* Cs2ScInBr6 (P-6m2): r2SCAN+rVV10 E_f -1.7 eV/atom
* Cs2InGaCl6 (#225): r2SCAN+rVV10 E_f -1.7 eV/atom
* FeNiGe (#63): DFT-r2SCAN E_f 0.0 eV/atom
* Sn (#12): DFT-r2SCAN E_f 0.0 eV/atom [experiment: Sn (grey tin, Fd-3m): formation enthalpy -2.09 kJ/mol (298 K, relative to white tin)]
* Cs2K4TlP3 (#1): r2SCAN+rVV10 E_f -0.4 eV/atom
* Rb2InCrF6 (Fm-3m): r2SCAN+U E_f -2.8 eV/atom
* Li5Mg3MoO8F (#146): DFT-r2SCAN E_f -2.6 eV/atom
* Co3PtH (#221): DFT-r2SCAN E_f 0.0 eV/atom
* Ni9O8F2 (#12): r2SCAN+U E_f -1.4 eV/atom
* AlP (#223): DFT-r2SCAN E_f -0.5 eV/atom [experiment: AlP (F-43m): formation enthalpy -166.5 kJ/mol (single crystal, 298 K)]
* K6AsI3 (#163): DFT-PBE E_f -1.0 eV/atom
* Rb3Co2O5 (#12): r2SCAN+U E_f -1.4 eV/atom